According to r2SCAN, ScLiSe2 [P4/mmm] has an E_f of -1.71 eV per atom.
According to linear response in PBEsol, MgSr7 [P4/mmm] has a λep of 0.26.
At the r2SCAN level, RuTiGe [Ima2] shows a crystallographic density Dx of 8.28 g/cm^3, an E_hull (compound itself excluded from the hull) of 7 meV per atom, a cohesive energy of 5.68 eV per atom and a DOS(EF) of 0.30 per eV per atom.
According to r2SCAN, alpha-Pt2Si has a net spin moment of 0.00 μB per atom.
According to r²SCAN+rVV10, Ag3SbSe4 [Pmn21] has a cell volume per atom of 26.1 Å³/atom.
At the PBEsol, quasi-harmonic to first order level, NiFe3LiP12 [R-3] shows a direction-averaged linear CTE at 300 K from PBEsol of 9.3 ppm/K, a linear thermal expansivity α averaged from 300 K to 1000 K using the PBEsol functional of 10.5 ppm/K, a thermodynamic Gruneisen parameter γth from PBEsol at T = 300 K of 1.68 and a thermal pressure coefficient αK_T at 300 K (PBEsol) of 4.36 MPa/K.
At the r2SCAN level, TlSr2N [Cmcm] shows a bandwidth of hyperbolic dispersion of 1.57 eV, a CIELAB chroma C*ab of 8, a color coordinate L* of 66, an a* value of 7, a color coordinate b* of -4 and a lowest plasma energy ħω_p over all polarisations of 0.81 eV.
At the r²SCAN, for the best-conducting or the mean polarisation level, LiMgHgCd [F-43m] (remark: above a zero of ε1 at 1.55 eV that is too damped to count) shows a lowest plasmon excitation energy (polarization-averaged or polarized along the best-conducting direction) of 9.14 eV.
According to r2SCAN, Ag4IBr4Cl [Cm] has a net spin moment of 0.00 μB per atom.
According to r2SCAN, CuCsTeO3 [C2/m] has a calculated band gap Eg of 2.57 eV.
Experimentally, KClO3 (monoclinic, P21/m) has a density of 2.34 g/cm³. At the r2SCAN level, KClO3 phase II [R3m] shows a crystallographic density Dx of 2.51 g/cm^3, an E_hull (compound itself excluded from the hull) of 112 meV per atom and a cohesive energy of 2.93 eV per atom.
At the r2SCAN level, InLaLi2 [Fm-3m] shows an E_f of -0.41 eV per atom.